DFT results

- AgAl3As2Se2 [P-4m2], (001) surface, ending in half a plane of Ag over Se, from the bulk band edges: r²SCAN ionisation energy 5.04 eV
- ScSe5 (001) surface [Cmcm, no. 63], terminated by Se over Se and ScSe: r2SCAN+rVV10 electron work function 4.71 eV
- red lead (Pb3O4), V_Pb[0], Pb-rich environment, lattice site 8h, frac. coords 0.15 0.16 0: r²SCAN E_f 5.34 eV
- half-Heusler TmNiBi (100) surface, terminated by Ni over TmBi, from the bulk band edges: HSE (remark: 4f levels left out) ionisation energy 3.63 eV
- 4H-silicon carbide, As_Si-B_Si pair: HSE net magnetic moment of the defect with charge 0 0 μB
- thortveitite (Sc2Si2O7) [C2/m], P on Si's site, in the growth that favours it most: r2SCAN with HSE06 band edges formation energy at the VBM for charge state +1 -3.54 eV, formation energy at the VBM for charge state 0 1.89 eV, formation energy at the VBM for charge state -1 7.38 eV
- Ba3Ti3O6(BO3)2 [P-62m, no. 189], V_B[0], B-rich: r²SCAN unrelaxed E_form 10.81 eV, total moment difference (final − initial) 1 μB
- Ca2CoSi2O7 [P-421m], (100) surface, ending in O over Ca: r2SCAN+U calculated surface electronic gap 2.95 eV
- lithium hexafluorohafnate [P-31m, no. 162], F_i: r2SCAN with HSE06 band edges E_ZPL (electron capture, initial charge 0) 7.09 eV, reorganization energy for electron capture by the q = 0 defect 2.63 eV, ⟨ħω⟩ (e⁻ capture, initial q = 0) 49 meV, lower-bound Huang-Rhys factor for capture of an electron by the defect with charge 0 53.4, classical nonradiative multiphonon (NMP) barrier for electron capture in charge state 0 1.89 eV, peak emission energy E_em for electron capture at charge 0 (if radiative) 4.46 eV
- Ba3NF3 [P2_1/m, no. 11], V_F, at (0.65, 0.25, 0.61) on a 2e lattice site: r2SCAN with HSE06 band edges (remark: further charges may be stable) zero-phonon line for hole capture in charge state 0 1.32 eV, lattice relaxation energy for hole capture by the 0 charge state 0.59 eV, mean phonon energy of the q → q + 1 hole-capture transition with q = 0 29 meV, lower bound on the electron–phonon coupling strength (Huang–Rhys S) for hole capture at defect charge 0 20.0, classical energy barrier for hole capture by multiphonon emission at charge 0 0.23 eV, free-to-bound emission peak (radiative hole capture, initial q = 0) 0.73 eV
- aragonite-type strontium carbonate, Cu_i: r2SCAN with HSE06 band edges unpaired electron number in the q = +2 state 1, unpaired electron number in the q = +1 state 0.00, unpaired electron number in the q = -1 state 0.00
- alpha-quartz silica, As_Si-Zr_Si pair: PBE0 E_b (isolated defects minus complex) for As_Si[+1] + Zr_Si[0] → (As_Si-Zr_Si)[+1] 0.25 eV
- α-Al2O3 [R-3c], F on O's site next to Hf on Al's site: HSE (remark: some electrons of F_O–Hf_Al(-4) may be the host's own) net magnetic moment of the defect with charge -4 0 μB
- Ca2PdZn2 (101) surface [Immm, no. 71], terminated by Ca over Pd: r²SCAN electron work function 2.88 eV
- MgCdSe2 [P-4m2, no. 115], Cd_Mg, at the chemical potential limit most favorable to the defect: r2SCAN+rVV10 with HSE06 band edges formation energy (E_F = E_g/2) 0.00 eV
- PtSi3As2 [P1], S on As's site, site 1a at 0.94 0.56 0.59: HSE (remark: further charges may be stable) donor level (+1/0) above E_v 0.76 eV, donor level (+1/0) below E_c 0.00 eV
- molybdenum trioxide [P6_3/m, no. 176], W_Mo: r2SCAN with HSE06 band edges (remark: further charges may be stable) donor level (+1/0) above E_v 0.96 eV, donor level (+1/0) below E_c 3.36 eV
- Cd2UO5 [C2/c], (100) surface, ending in O over Cd, from the bulk band edges: HSE electron affinity 3.34 eV
- Zn4O(AsO4)2 [P21/c], Mo on As's site, site 4e at 0.34 0.5 0.73, in the growth that favours it most: r2SCAN with HSE06 band edges (remark: further charges may be stable) formation energy at the VBM for charge state +1 -2.11 eV, formation energy at the VBM for charge state 0 0.90 eV, formation energy at the VBM for charge state -1 4.75 eV
- sinoite (disilicon dinitride oxide), N_i: r2SCAN with HSE06 band edges zero-phonon line for hole capture in charge state -1 3.35 eV, lattice relaxation energy for hole capture by the -1 charge state 1.83 eV, free-to-bound emission peak (radiative hole capture, initial q = -1) 1.52 eV, spectral width of the emission at T = 300 K (h⁺ capture, initial q = -1) 0.85 eV
- Bi6SeO12 [R-3], interstitial Bi: HSE (remark: further charges may be stable) transition level (+5/+3) above E_v 0.64 eV, transition level (+5/+3) below E_c 2.39 eV, transition level (+3/+1) above E_v 1.04 eV, transition level (+3/+1) below E_c 1.98 eV
- Ba2GeSb4S10 [P42/mbc], Ge on Sb's site, site 8h at 0.13 0.41 0: DD-RSH-CAM transition level (+1/−1) above E_v 0.89 eV, transition level (+1/−1) below E_c 1.25 eV
- Sr3CaCu4O8 [Pmmm], (001) surface, ending in SrO over CuO and CaO, from the bulk band edges: HSE electron affinity 1.71 eV
- Mg2Nb2O7 [C2/m], (021) surface, ending in O over O: r²SCAN surface energy 0.72 J/m2